When Sn2PSe2 (R-3m) (under uniaxial strain of +1.6% in the [11-20] direction) is calculated with HSE06+D3(BJ), the theoretical E_gap is 0.0 eV.